First-principles data

rhombohedral YTaP₂Cl₂ (R3̄m, #166), pressurized to 6 GPa by HSE03 → calculated band gap 0.00 eV
monoclinic ordered Mo₀.₅W₀.₅S₂ (C2/m, #12), (100) plane strained biaxially by -1% by GFN1-xTB (tight binding) (remark: doubtful) → m_e* 1.07 m_e
rhombohedral MnFeTi₂O₆ (R3, #146), pressurized to 3 GPa by DFT (PBEsol) → ΔV/V_0 -1.619 %
trigonal ordered Ge₀.₆₂₅Si₀.₃₇₅ (P3m1, #156), (0001) plane strained biaxially by +0.5% by DFT (PBE) → E_strained − E_unstrained 0.622 meV per atom, direction-averaged in-plane stress σ_ip (positive for tension) 0.881 GPa
tetragonal Sr₂ZrSnO₆ (P4/mmm, #123) by r2SCAN meta-GGA (remark: doubtful: it includes the strain energy of another functional's geometry) → ΔH_f -3.05 eV/atom
rhombohedral Bi₂FeAlO₆ (R3, #146) by WC → max. atomic spin moment m_s 3.710 μB
calcite-type MnCO₃, (101̄0) plane strained biaxially by -1% by DFT (PBE) → net magnetization 0.00 μ_B/atom
tetragonal Al₂SbBi (P4̄m2, #115) by PBE0 → calculated minimum direct band gap 2.095 eV
monoclinic PbGe₃Te₄ (Pm, #6) by r²SCAN+rVV10 (remark: doubtful: the gap is so narrow that the bands may be inverted) → m_e* 0.17 m_e
rhombohedral ordered Sc₀.₈In₀.₂N (R3̄m, #166), +1% axial strain in the [112̄0] direction by DFT-LDA (remark: doubtful) → m_e* 0.35 m_e
tetragonal Gd₂CoGa₄Al₄ (P4/mmm, #123), +1.2% shear, axes [110] and [001] by MACE-MPA-0 (machine-learned potential) → E_strained − E_unstrained 0.496 meV per atom, shear stress 0.722 GPa
hexagonal Ti₂Fe₃Ga (P6₃/mmc, #194), in the Zr₂Fe₃Ga lattice by PW91 (remark: doubtful) → net magnetization 0.60 μ_B/atom